DFT results

compound; space group; case; theory; remark; result
indium oxide; -; In-vacancy-assisted migration of In-site Sn, bixbyite, q = -2; hybrid DFT (HSE06); "r2SCAN's value in the smaller cell, where this and the later corrections are taken, differs from the larger cell's by 0.28 eV; this method missed its lab check"; migration barrier (in all three dimensions) 2.78 eV
BiScTeO₆ (101̄0) surface; P3̄1c, No. 163; top layer Sc (out of ScTe), then 2 O, 2 O, Te (out of ScTe) and 2 O, from the bulk band edges; hybrid DFT (HSE06); -; ionization potential 6.2 eV